Within r2SCAN, a free-standing 1.29 nm thick (100) film of NiAl in Pm-3m (9 atomic layers, both faces Al-terminated, with 6.1 F atoms/nm² adsorbed in an ordered layer on the top face) is found to have a relaxed interlayer spacing d_1,2 (layers numbered from the top) of 1.309 Å, a relaxed interlayer spacing d_2,3 (layers numbered from the top) of 1.508 Å and a relaxed interlayer spacing d_3,4 (layers numbered from the top) of 1.426 Å.
Within r2SCAN, V_O near the a-HfO2/a-SiO2 interface (1.5 Å into the amorphous SiO2 from interface 1, total charge +2, reaction: H in the O vacancy + H on a nearby anion → the vacancy + H2) (remark: one path at one site in one model; more than one step, with one saddle converged; the reactants have a lower arrangement; not checked against measurements) is found to have an activation energy of the forward reaction of 1.12 eV.
the aqueous cleavage of the Si-O bond of SiF3-OH by water (3 further explicit waters, in pure water, associative path) was studied in LC-ωPBE-D3(BJ)/SMD//B3LYP-D4 (remark: this method missed its lab check), where its G(TS4) − G(separated reactants) for Si-O cleavage at 25 °C equals 25.3 kJ mol⁻¹ and its relative Gibbs energy of the post-reaction complex (25 °C, separated reactants as zero) equals 1.9 kJ mol⁻¹.
tetragonal Hf0.75Zr0.25O2 in P42/nmc with non-compensating O vacancies at 4.69% of the O sites (stress-free, one quasi-random Hf24Zr8O61 cell) was studied in LDA (remark: not checked against measurements), where its pseudocubic lattice parameter, shortest axis equals 5.001 Å, its pseudocubic lattice parameter bpc, with apc ≤ bpc ≤ cpc equals 5.007 Å and its longest pseudocubic lattice constant equals 5.088 Å.
Within rev-vdW-DF2, subsurface O_i in Cu(111) (the most weakly bound atom of an adsorbed layer of 5.9 O atoms/nm² (3 per cell), with the others left on the surface, most stable site 2.15 to 4.3 Å deep) (remark: metastable, as a structure with another adatom moved lies lower) is found to have a maximum displacement d_max of any host atom in response to all O in the supercell of 0.33 Å and a host-lattice strain energy per cell due to all O atoms of 1.03 eV.
The reaction Ga(NH3)2* + 3 F* → Ga vacancy + GaF3(NH3)2(g) at a top Ga atom (originally bonded to 3 F and 2 O) on fluorinated β-Ga2O3(010) with 11.6 F/nm² (1.37 nm² cell) was studied in RPBE//r2SCAN+rVV10 (remark: not checked against measurements; a state may be metastable; the surface is metastable, as it has a lower form), where its desorption energy (E_des) of the etch product equals 1.41 eV.
Sn on Se's site in 2H-MoSe2 in P63/mmc (with the pure elements as reservoirs) was studied in rev-vdW-DF2 with HSE06 band edges (remark: not checked against measurements), where its defect formation energy at mid-gap equals 2.59 eV and its most stable charge state with the Fermi level at midgap equals -1 e.
Within HSE06, a vacancy–C defect pair (V_O–C_O) in sapphire (Al2O3) (charge -1, spin 1/2, about C1 symmetry, nucleus: Al with 4 O at 1.82 to 2.04 Å and 1 C at 1.88 Å, 3.63 Å from the atom with the most spin) is found to have a ²⁷Al CQ of -17.8 MHz, an EFG asymmetry parameter η of 0.29, a Voronoi atomic spin population ρ of 0.029 electrons, a s-projected spin magnetization within the atom's PAW sphere of -0.002 electrons, a p-orbital spin population in the atom's PAW sphere of 0.004 electrons and an integrated d spin density inside the atomic PAW sphere of 0.006 electrons.
Within r2SCAN on r2SCAN+rVV10 geometries, intact adsorbed W(CO)6 on clean CoSi2(111) surface with Si–Co–Si trilayer termination (coverage 0.91 per nm²) (remark: partly dissociated, with a bond stretched by over 18%; at best metastable, as a reacted form is lower) is found to have a Φ (with adsorbate) of 5.22 eV.
regular Hf–O bond near the interface between amorphous In2O3 and amorphous HfO2 on top of it (2.0 Å into the amorphous HfO2 from interface 1, total charge 0, reaction: Hf-O + H2 → Hf-H + H-O) was studied in HISS (remark: one path at one site in one model; an end point may not be fully relaxed; more than one step, with one saddle converged; not checked against measurements), where its TS energy referenced to the separated reactants, neutral site and gas-phase H2 equals 1.60 eV.
pseudomorphic Mo/WC(0001) with a clean, W-terminated substrate was studied in RPBE (remark: the same calculation in r2SCAN+rVV10 missed its lab check on wetting), where its layer 1 addition energy per atom, relative to the equilibrium bulk metal (negative: wets) equals 0.41 eV, its incremental formation energy per atom of layer 2 vs. unstrained bulk metal equals 0.03 eV, its incremental formation energy per atom of layer 3 vs. unstrained bulk metal equals 0.32 eV, its Δγ = (EML/sub − E_sub − N E_bulk)/A equals 0.90 J/m2 and its energy released per atom on forming the first monolayer from free gas-phase atoms (positive if exothermic) equals 5.24 eV.
Within HSE06, a Pd substitutional on Zn in ZnO (net spin 3 μB at charge +1 and 2 μB at charge 0) (remark: such energies were too low in their lab check) is found to have a vertical emission energy for recombination of a conduction band electron with the defect in charge state +1 of 0.57 eV, a vertical photoionization energy for electron emission from charge state 0 of 2.15 eV, a vertical emission energy for radiative hole capture at charge state 0 of 0.40 eV and a vertical photoionization energy for hole emission from charge state +1 of 1.98 eV.
A Zn atom (bonded to 4 O at 1.93 to 1.99 Å) in a-In–Ga–Zn–O with cation ratio In:Ga:Zn = 5:1:6 (defect-free, quenched sample 3) was studied in HSE06 on r2SCAN geometries (remark: such values missed their lab check; a learned potential made the glass), where its C_Q (e²qQ/h) of ⁶⁷Zn equals 22.1 MHz.
cubic La3Pt3Bi4 in I-43d (r2SCAN structure) was studied in r2SCAN (remark: without dispersion, so weakly bound layers or chains may lie too far apart), where its average Fermi velocity equals 2.05 ×10⁵ m/s.
Within ωB97X-D3(BJ), gaseous MoSCl3⁺ (singlet, cation of: trichlorosulfidomolybdenum) is found to have a zero-point energy of 0.184 eV, a harmonic frequency of the softest vibrational mode of 127 cm⁻¹ and a highest normal-mode frequency (harmonic) of 679 cm⁻¹.
gaseous Sn(OH)⁺ (singlet, cation of: hydroxotin) was studied in ωB97X-D3(BJ), where its Sn partial atomic charge (Hirshfeld) equals 1.09 e and its OH group charge (Hirshfeld) equals -0.09 e.